Task: estimate the r2SCAN+rVV10 result for CsDyZnSe3 (Cmcm).
Answer: density 5.59 g/cm³ and energy above competing phases -27 meV/atom
In experiments on it, the density is 5.59 g/cm³ (orthorhombic, 153 K, X-ray density).

Task: estimate the DFT (r2SCAN) result for L21 YPd<sub>2</sub>In.
Answer: density 8.99 g/cm³, energy above competing phases 10 meV/atom, cohesive energy 4.55 eV/atom and states at Fermi level 0.48 per eV per atom